DFT results

With PBEsol, Reuss's bound at 300 K, we obtain for orthorhombic Ga3Pd5 (#65) a BR (300 K, PBEsol) of 163.1 GPa.